[HISS] near-interface O dangling bond back-bonded to three Hf for amorphous HfO2 on monolayer WS2, 1.5 Å into the amorphous HfO2 from interface 2 (remark: one site in one model; a metastable level in HSE06; the defect moves or rebonds away from this site; the same calculation in HSE06 missed its lab check): trap energy above the valence band of 1L WS2, +1/0 transition = 0.45 eV